{"formula": "amorphous In-Zn oxide (In:Zn = 5:1)", "case": "In atom (bonded to 5 O; 2.93 Å from the defect) at interstitial H (charge -1; as H on metal; nearest metals In at 1.9 Å, In at 2.0 Å, In at 2.7 Å, In at 2.9 Å and In at 3.4 Å)", "xc": "LAK on r²SCAN geometries", "remark": "such values missed their lab check, which had only other elements; a learned potential made the glass; usually not the lowest form at this charge; includes a lasting rearrangement of the glass", "QCC C_Q for In-115 [MHz]": 203}
{"formula": "neodymium substituted on the hafnium site at the 180° domain wall on (010) in ferroelectric Pca2_1 Hf0.5Zr0.5O2", "case": "with tetragonal displacements inverted across the wall and no slip of the polar layers, giving local Pbca order, alternating cation planes normal to c, charge state -1, defect occupying (0, 0, 0) in reduced coordinates of the nonpolar parent, 53 Å² of wall per defect", "xc": "LDA on r²SCAN+rVV10 geometries", "remark": "not checked against measurements; uncorrected for its images' field, which can attract the wall", "Eb to the domain wall (positive if attractive) [eV]": 0.057, "magnitude of ΔE between the domains on either side of the wall [eV]": 0.000}
{"formula": "amorphous In-Ga-Zn-O (In:Ga:Zn = 4:2:3)", "case": "O atom (neighbours Zn at 1.88 Å (which has 4 O), In at 2.12 Å (6 O), In at 2.17 Å (6 O), In at 2.60 Å (5 O); 2.65 Å from the defect) at interstitial H (charge -1; as H on metal; nearest metals In at 1.9 Å, In at 1.9 Å, Zn at 3.5 Å, Zn at 3.5 Å and In at 3.6 Å)", "xc": "LAK on r²SCAN geometries", "remark": "such values missed their lab check; a learned potential made the glass; usually not the lowest form at this charge; includes a lasting rearrangement of the glass", "¹⁷O quadrupole coupling constant (C_Q) [MHz]": -1.94, "EFG tensor asymmetry": 0.49}
{"formula": "hydroxylated (-111)-oriented monoclinic HfO2 surface with 2.3 × 10¹⁴ terminal and 2.3 × 10¹⁴ bridging OH per cm²", "case": "band of the O-H stretch of hydrogen-bonded OH bonded to two Hf (the higher in wavenumber of 2 such; one mode per cell) at the reacting site after the step O-H* + Hf(OMe)4 → O-Hf(OMe)3* + MeOH, 1.3 nm² surface cell", "xc": "rev-vdW-DF2", "remark": "the product may have lower forms", "avg. bond length (stretching bonds) [Å]": 0.991}
{"formula": "O-site N in amorphous In-Ga mixed oxide ([In]:[Ga] = 3:1)", "case": "O site, first coordination shell in the undefected structure: 2 Ga (1.93, 1.93 Å) + 1 In (2.13 Å)", "xc": "HSE06 (relaxed in HSE06)", "remark": "a learned potential made the glass; not checked against measurements, and a related check on crystals missed; one site in one model", "U_eff [eV]": -0.55}
{"formula": "Al(CH3CH(CH2)CH3)2Br* decomposition to Al(CH3CH(CH2)CH3)2* + Br* on the Al termination of Al3Ta(110)", "xc": "RPBE//rev-vdW-DF2", "remark": "this method puts whole depositions too far uphill", "reaction energy at infinite separation of the adsorbed species [eV]": 0.14}
{"formula": "neutral Zn atom interacting with a neutral I atom in vacuum", "case": "lowest-lying state found, unrestricted orbitals", "xc": "scalar-relativistic r²SCAN", "total spin squared ⟨S²⟩ at an interatomic distance of 2.2 Å": 0.75, "total spin squared ⟨S²⟩ at an interatomic distance of 2.4 Å": 0.76}
{"formula": "Dy2O3", "sg": "Ia-3", "case": "Hf on Dy's site, on the 8a site with 6 O neighbours at a mean 2.28 Å, with the pure elements as reservoirs", "xc": "rev-vdW-DF2 with HSE06 band edges", "remark": "a lower state may be missing; the guest's 4f shell is frozen; not checked against measurements", "energy of defect formation with the Fermi level at the gap centre [eV]": -0.88, "thermodynamically stable charge state at EF = E_VBM + Eg/2 [e]": 1}
{"formula": "gas-phase reaction AlMe2(CH2Ph) → AlMe2 + CH2Ph", "xc": "PBE0-D3(BJ)", "Al-C bond length to the leaving ligand in the reactant [Å]": 1.977, "cumulative Wiberg-Mayer bond order of the leaving ligand to the remaining fragment": 0.72, "relaxed force constant of the dissociating bond [N/m]": 209, "net Bader charge on the leaving group in the reactant [e]": -0.77, "bond snapping energy (electronic, unrelaxed fragments) [kJ/mol]": 337}
{"formula": "bare (01-12) facet of Cr2O3", "case": "reaction Cr* + 3 Hacac(g) → Cr vacancy holding 3 H + Cr(acac)3(g) at a top Cr atom (originally bonded to 5 O), 1.32 nm² supercell", "xc": "ωB97M-V//r²SCAN+rVV10", "remark": "r2SCAN+rVV10 missed its lab check on which materials etch", "total reaction energy per atom removed [eV]": -2.36}
{"formula": "InGaZnO4 in the amorphous phase", "case": "13 O atoms (those within 4 Å of the defect) at an O vacancy holding one H (charge +1; as H on metal; the missing O was bonded to 1 In, 1 Ga and 1 Zn; nearest metals Zn at 2.0 Å, Ga at 2.0 Å, In at 2.5 Å, Ga at 2.7 Å and Ga at 3.1 Å)", "xc": "r2SCAN", "remark": "not checked against measurements; a learned potential made the glass; without the cell's charged background, about 0.2 eV higher per unit of positive charge", "mean initial-state chemical shift in O 1s binding energy with respect to the same sites in the defect-free host [eV]": 0.08}
{"formula": "Mg and Ti co-doped wurtzite AlN (8.33% and 8.33% of cation sites, respectively)", "case": "(0001) layer biaxially strained by 0%, one Al40Mg4Ti4N48 quasirandom cell, no configurational averaging", "xc": "r²SCAN+rVV10", "effective coordination number (ECN) of Al": 4.0, "mean bond length around Al [Å]": 1.891, "effective coordination number (ECN) of Mg": 4.0, "mean bond length around Mg [Å]": 2.043, "effective coordination number (ECN) of Ti": 3.9, "mean bond length around Ti [Å]": 1.923}
{"formula": "neutral Mg atom interacting with a neutral Kr atom in vacuum", "case": "energies in the center-of-mass system, collision at zero impact parameter, lowest state found", "xc": "scalar-relativistic ωB97M-V", "remark": "not checked against measurements", "distance of closest approach at 1 eV [Å]": 2.459, "distance of closest approach at 3 eV [Å]": 2.028, "distance of closest approach at 10 eV [Å]": 1.638, "distance of closest approach at 30 eV [Å]": 1.318, "distance of closest approach at 100 eV [Å]": 0.966, "distance of closest approach at 300 eV [Å]": 0.709}
{"formula": "gas-phase protolysis RhCp(CO)2 + CH3OH → Rh(CH3O)(CO)2 + CpH", "xc": "r²SCAN-D4//ωB97X-D3(BJ)", "remark": "the same calculation in ωB97M-V missed its lab check on transition metals' reaction enthalpies", "molar reaction enthalpy ΔrH at T = 298 K [kJ/mol]": 162.7}
{"formula": "tetragonal (P42/nmc) Hf0.5Zr0.5O2 doped with 9.38 at.% Ce (cation basis)", "case": "stress-free, Zr15Hf14Ce3O64 SQS supercell, one configuration", "xc": "r2SCAN", "remark": "the same calculation in r2SCAN+rVV10 missed its lab check; functionals disagree widely", "εr^S (static, mean)": 69.6, "lowest principal clamped static permittivity ε^S": 20.3, "intermediate principal clamped static permittivity ε^S": 84.6, "largest principal static relative permittivity ε^S": 104.0}
{"formula": "amorphous In-Ga-Zn-O (In:Ga:Zn = 2:1:2)", "case": "O atom (neighbours Zn at 1.95 Å (which has 4 O), In at 2.08 Å (5 O), Ga at 2.15 Å (5 O), Zn at 2.18 Å (5 O)), melt-quench model no. 2, without defects, 1 eV smearing, energy calibration from the experimental ZnO peak position", "xc": "r²SCAN with half a core hole", "remark": "not checked against measurements; a learned potential made the glass", "O K-edge absorption intensity at the top of peak 1 of 4 (as a cross section) [Mb]": 0.83, "O K-edge absorption cross section at the 2nd of 4 peaks [Mb]": 0.92, "O K-edge XAS peak height (absolute cross section, 3rd of 4 peaks) [Mb]": 0.96, "σ_peak (O K-edge, peak 4 of 4) [Mb]": 0.46}
{"formula": "clean Ge(001)-2×1", "case": "reaction SiH4(g) → SiH3* + H* (dissociative adsorption) at neighbouring atoms of two dimers in one row (bare Ge and bare Ge), 2.56 nm² cell", "xc": "r²SCAN+rVV10", "remark": "this method missed its lab check on barriers; a lower path may exist", "barrier height referenced to the adsorbed state [eV]": 0.61, "saddle-point energy relative to the separated reactants [eV]": 0.24, "energy barrier of the reverse step [eV]": 1.56, "energetic span of the reaction path (largest rise from any state to a later one) [eV]": 0.61}
{"formula": "gas-phase reaction B(NEtMe)3 + H2O → B(NEtMe)2(OH) + HNEtMe", "xc": "PBE0-D3(BJ)", "remark": "not checked against measurements", "ΔH(298 K) of reaction [kJ/mol]": -28.0, "molar reaction entropy Δ_rS_m at 298 K and 1 bar [J/(mol K)]": 49}
{"formula": "reaction H2* → 2 H* on Al/Sc-terminated Al3Sc(111) precovered with 13.8 Al per nm²", "case": "supercell area of 1.16 nm²", "xc": "RPBE//rev-vdW-DF2", "remark": "only an estimate, as no saddle converged; it binds differently on the clean surface", "difference in gas-referenced transition-state energy between the covered and clean surfaces (covered − clean) [eV]": 0.46}
{"formula": "the product complex of the gas-phase ligand exchange MoO2Br2 + AlI3 → MoO2BrI + AlBrI2", "case": "singlet", "xc": "ωB97X-D3(BJ)", "Al-Br internuclear distance for the bond formed in going from reactants to products [Å]": 2.33, "Mayer bond order (MBO) of the Al–Br bond created during the reaction": 0.81}
{"formula": "Ti(NH) adsorbed on N/Ti-terminated TiN(100)", "xc": "rev-vdW-DF2", "nearest-neighbour Ti_ads–N_surf distance [Å]": 1.91, "minimum Ti-Ti bond length between adsorbate and surface [Å]": 2.81, "nearest-neighbour N_ads–Ti_surf distance [Å]": 2.07, "adsorbate Ti–N bond length [Å]": 1.80, "adsorbate N–H bond length [Å]": 1.02}
{"formula": "In-Zn-O in the amorphous phase (In:Zn at. ratio 1:5)", "case": "Zn atom (bonded to 4 O; 2.45 Å from the defect) at interstitial H (charge +1; as a hydroxyl; nearest metals Zn at 2.4 Å, Zn at 2.4 Å, Zn at 2.4 Å, Zn at 2.5 Å and Zn at 2.5 Å)", "xc": "r2SCAN", "remark": "not checked against measurements; a learned potential made the glass; without the cell's charged background, about 0.2 eV higher per unit of positive charge; with the core hole its sign may differ", "initial-state chemical shift of the Zn 1s binding energy from its mean in the defect-free film [eV]": 0.36, "initial-state chemical shift of the Zn 1s XPS binding energy from the same atom's defect-free value [eV]": 0.04}
{"formula": "Si(111), with one F on each top Si atom", "case": "etch step (*Si)3SiF + Cl(g) → (*Si)2SiClF + *Si• (Cl• breaking the Si-Si back bond), 1.15 nm² cell", "xc": "r²SCAN+rVV10", "remark": "not checked against measurements; without the halogen atom's spin-orbit coupling", "E(product) − E(separated reactants) [eV]": -1.60, "ΔE (separated reactants → product, best site) [eV]": -1.71}
{"formula": "Al3O3N glass", "case": "reaction Al-N + H2O → Al-OH + H-N of one molecule with one Al-N bond, local geometry of one 1.87 Å bond selected for an energetically low transition state: target Al linked to 3 O and 1 N, outgoing N to 4 Al with back bonds at 87°, 116° and 129° to the reacting bond", "xc": "transition-state theory on r²SCAN+rVV10", "remark": "not checked against measurements; a learned potential made the glass; other bonds change too; may be several orders of magnitude too high; the search is unsure in glasses with a metal; rough, as the saddle's unstable mode wasn't resolved; the attacked bond doesn't fully break; no tunnelling or back reaction", "log₁₀ k_eff (effective rate per bond in s⁻¹, equilibrium with 1 bar gas, 25 °C)": -0.4}